Simulation summary

MgPd4Zn2Ga [P4/mmm, #123], neutral Zn vacancy (VZn) (next to 4 Ga and 8 Pd), 32-atom simulation cell, with respect to the elemental phases
functional: PBEsol
energy of formation: 1.20 eV

Hf3VS8 [P2/m, #10], substitutional Nb impurity at the Hf site (Nb_Hf) (site 1 of 3), substitution level 1/6
functional: rVV10
density of states N(E) averaged over approximately EF ± 0.4 eV: 0.397 states/eV per atom
spin polarization around the Fermi energy: 57.78 %
M_tot per cell: 2.318 μB
largest atomic spin magnetic moment: 1.124 μB

IrPt4Ni5 [P4/mmm]
functional: PBEsol
lowest q = 0 optical phonon frequency ν_opt (minus sign if imaginary): 49.21 cm-1

PbGeTeO6 [P312, #149], substitutional S impurity at the Te site (STe), substitution level 1/6
functional: PBEsol
substitution energy E_sub: 1.01 eV

TaPd6Cu5 [Cmmm, #65]
functional: r2SCAN
ΔHf: -0.25 eV/atom

Hf4ZrSnN8 [Amm2, #38]
functional: r2SCAN
remark: doubtful: the cell and its end members may not have kept one structure
mixing enthalpy with respect to Cmcm Hf2ZrN4 and Cmcm Hf2SnN4: -6.818 meV atom⁻¹

ordered Si0.5Ge0.5(0001) surface [P-6m2, #187], H-capped slab of thickness 19.3 Å
functional: r2SCAN
electron affinity: 3.64 eV

Pd [Fm-3m], Y substituting for Pd, 1 in 27
functional: r2SCAN
lattice constant a: 3.935 Å
average distance from the impurity site to the 12 nearest atoms: 2.804 Å
volumetric strain based on volume per atom: 2.225 %